DFT results

crystal; space group; method; result
trigonal Zn3SiS2F6; #164; MS0; hole mass (harmonic mean over directions) 3.113 m_e
rhombohedral InGa6As7; #160; r2SCAN; calculated band gap 0.47 eV